Computed values

crystal & symmetry & method & formation energy per atom [eV atom⁻¹] \\
\hline
LaTl & P4/mmm, No. 123 & DFT-r2SCAN & -0.5 \\
Bi2Se2S & R-3m & r2SCAN+rVV10 & -0.4 \\